Calculated properties

a-SiO2 (4.1 OH/nm²), band of the C-H stretch of CH bonded to two C and Ru (5 modes per cell) at the reacting site before the step O-H* + O-Ru(C5H5)* → (O)2Ru* + CpH (earlier: RuCp2 binds at O-H and loses Cp as CpH), cell covering 1.5 square nanometres; rev-vdW-DF2 (remark: one small patch, and a learned potential made the glass); mean length of the bonds involved in the stretch 1.090 angstrom
hydroxylated α-Al2O3(0001) surface with 15.3 bridging OH groups per nm², band of the O-H stretch of hydrogen-bonded OH bonded to two Al (the higher in wavenumber of 2 such; one mode per cell) at the reacting site before the step O-SiMe3* + AlMe3 → O-AlMe2* + SiMe4 (earlier: SiMe3(NMe2) binds at O-H and loses NMe2 as HNMe2), cell covering 1.4 square nanometres; rev-vdW-DF2; mean length of the bonds involved in the stretch 0.967 angstrom